First-principles data

Within DD-RSH-CAM, a Bi substitutional on Cu (Bi_Cu) in delafossite LaCuO2 (R-3m) (1-in-8 replacement) is found to have a M_tot per cell of 2 Bohr magnetons. Within SevenNet-l3i5 (machine-learned potential), LiAgSb2O4 (Pm) (remark: doubtful: it relaxed to a cell whose proportions differ from the given one's by over 8%) is found to have a transverse wave speed cT in a polycrystalline solid of 1.340 km s⁻¹ and a Debye temperature from elastic constants of 171.8 K. Te substituting for I (3-fold site) in Rb2NbBr2I4 (C2/m) (1 in 16) was studied in DFT (PBEsol), where its energy of substitution equals 0.90 eV. Within r2SCAN meta-GGA, the (10-10) surface plane of MgSc3In2 (P-3m1) (8.6 Å slab) is found to have a N(E) within ~0.2 eV of EF of 0.965 states/eV per atom. K2AgSb (Cmcm) was studied in HSE06 hybrid DFT, where its length of lattice vector a equals 10.55 Å, its b equals 8.370 Å, its c-axis lattice parameter equals 6.322 Å, its density ρ equals 3.663 g/cc, its avg. NN distance rNN equals 3.152 Å and its average nearest-neighbor distance around Ag (CN = 2) equals 2.707 Å. The (110) surface plane of Mn2Fe (C2/m) (11.7 Å slab) was studied in SOGGA (remark: doubtful: it includes the strain energy of another functional's geometry), where its surface energy per unit area equals 3.63 J/m^2. The (101) surface plane of YZr4Ru5 (P4/mmm) (9.6 Å slab) was studied in HISS, where its work function equals 3.35 eV. Within r2SCAN meta-GGA, ordered Mg0.5Zn0.5S (P3m1) is found to have a ΔEf of -1.30 eV/atom. ordered Sn0.5Ge0.5 (P-6m2) was studied in r2SCAN meta-GGA, where its length of lattice vector a equals 4.323 Å and its c-axis lattice parameter equals 21.39 Å. ordered In0.2Al0.4Ga0.4P0.6As0.4 (Cm) was studied in PET-MAD-S 1.6 (machine-learned potential), where its GH equals 40.43 GPa, its Young's modulus E in the Hill approximation equals 101.8 GPa, its highest Γ-point phonon frequency of the simulation cell equals 422.5 1/cm, its excess enthalpy over a mechanical mixture of Imm2 InAl4P3As2 and Imm2 InGa4P3As2 equals 1.340 meV/atom, its VRH Poisson's ratio equals 0.259 and its Vickers hardness HV from an empirical formula equals 6.105 GPa. Neutral Au on the Pt site (Au_Pt) in PtAu (P4/nmm) (36-atom simulation cell, Au-rich chemical potentials) was studied in DFT (PBEsol), where its ΔEf equals 0.11 eV. Au7Cd3 (C2/m) was studied in N12, where its volume per atom equals 18.0 A^3/atom. Within HSE06+D3(BJ), Pb substituting for As (site 1 of 3) in SbAs3Te6 (P21/m) (1 in 12) (remark: doubtful: it includes the strain energy of another functional's geometry) is found to have an energy of substitution of -0.15 eV. Within DFT (PBEsol), LaZnAl (C2/m) is found to have a Debye temperature from elastic constants of 309.1 K. A Zn substitutional on Ge (Zn_Ge) in BaMgAgGe2 (I-4m2) (1-in-18 replacement) was studied in r2SCAN meta-GGA, where its energy of substitution equals 0.65 eV. Within r2SCAN meta-GGA, a Hg substitutional on Ga (Hg_Ga) (site 2 of 2) in CaGa4O7 (C2/c) (1-in-8 replacement) is found to have a theoretical widest band gap in the vicinity of the Fermi level of 2.395 eV and a theoretical E_LUMO − E_HOMO of 0.509 eV. Within DFT (PBEsol), La2NiIn10 (I4/mmm) (remark: doubtful) is found to have a N(E) within ~0.4 eV of EF of 0.517 states/eV per atom. The (10-10) surface plane of Zn3S2Te (P63mc) (10.3 Å slab) was studied in HSE03+SOC, where its theoretical minimum direct energy gap equals 1.088 eV. Within DFT-LDA, H4Hg2N2BrCl (Pmm2) is found to have a B0 of 49 GPa. The (010) surface of CdZn3Se2Te2 (Cm) (6.3 Å film) was studied in r²SCAN+D3(BJ), where its surface energy per unit area equals 0.44 J/m^2. The (100) surface plane of Ag2CuInSe4 (I-42m) (3.6 Å slab) was studied in optB88-vdW, where its electron affinity χ equals 5.70 eV. Within r2SCAN meta-GGA, BeAg2SiTe3Se (P1) is found to have a volume per atom of 26.6 A^3/atom. The (100) surface plane of Ba3Ge4 (Immm) (4.2 Å slab) was studied in r2SCAN meta-GGA, where its N(E) within ~0.2 eV of EF equals 0.951 states/eV per atom. Within DFT-LDA, a Sb substitutional on P (Sb_P) in Cu2PS4 (I-42m) (1-in-8 replacement) is found to have a N(E) within ~0.4 eV of EF of 0.676 states/eV per atom.